Computed values

Compound & Space group & System & Method & Remark & Result \\
\hline
O1 S1 Ti1 & Cmmm, #65 & - & PBEsol & - & volume 14.0 Å³ per atom \\
MnCoGe2 & C2/m & - & MACE-MPA-0 (machine-learned potential) & - & volume 13.6 Å³ per atom \\
Pt1 Si2 Ti1 & P2$_{1}$/m, #11 & (010) surface, 3.7 Å thick film & PBEsol & - & work function 4.56 eV \\
HfZrNi2Sn2 & R3m & - & PET-OMat-S+D3(BJ) (machine-learned potential) & - & lowest optical phonon at the zone centre (negative if imaginary) 114.7 cm⁻¹ \\
Al1 Co1 Ni1 Ru1 & F-43m, #216 & (110) surface, 4.1 Å thick film & r²SCAN & - & magnetic moment 0.79 μB per atom \\
Cd3 Pd1 & Pm-3m, #221 & Cu$_{\mathrm{Pd}}$, site fraction 1/8 & MACE-MPA-0 (machine-learned potential) & - & substitution energy 1.17 eV \\
Ge1 Pd2 Si1 & Pmc2$_{1}$, #26 & - & MACE-MPA-0 (machine-learned potential) & without LO-TO splitting & highest zone-center phonon 298 cm⁻¹ \\
S4 Sn1 Zr1 & P2/m, #10 & two-dimensional crystal, 2 layers thick & optB88-vdW & - & ionization energy 6.81 eV \\